DFT results

β-Si₃N₄(0001) with OH and NH coverages of 6.0 and 6.0 nm⁻², band of the bend of OH bonded to Si (3 modes per cell) at the reacting site before the step O-H* + HfCl4 → O-HfCl3* + HCl, computational cell 1.5 nm² in area / r2SCAN+rVV10 / share of the named motion in the band 77 %
hydroxylated hexagonal La2O3(0001), with 10.0 OH per nm², band of the bend of OH bonded to three La (mixed with the bend of OH bonded to Hf and two La; the 2nd highest in wavenumber of 3 such; 2 modes per cell) at the reacting site after the step O-H* + HfCl4 → O-HfCl3* + HCl, 1.2 nm² cell / r2SCAN+rVV10 (remark: one of several forms of this termination; the product may have lower forms) / share of the named motion in the band 69 %
hydroxyl-covered (0001) face of alpha-Al₂O₃ with 15.3 bridged OH groups/nm², band of the Al-O stretch of OH bonded to two Al (one mode per cell) at the reacting site after the step O-H* + SiMe2(NMe2)2 → O-SiMe2(NMe2)* + HNMe2, computational cell 1.4 nm² in area / r2SCAN+rVV10 (remark: the product may have lower forms; less sure, as it couples to atoms that were held) / share of the named motion in the band 61 %
α-cristobalite SiO₂(101) with a single-silanol density of 4.9 nm⁻², band of the symmetric Si-Cl stretch of Cl bonded to Si (one mode per cell) at the reacting site after the step O-SiMe3* + SiCl4 → O-SiCl3* + SiMe3Cl (earlier: SiMe3(NMe2) binds at O-H and loses NMe2 as HNMe2), computational cell 1.6 nm² in area / r2SCAN+rVV10 (remark: the product may have lower forms; less sure, as it couples to atoms that were held) / share of the named motion in the band 77 %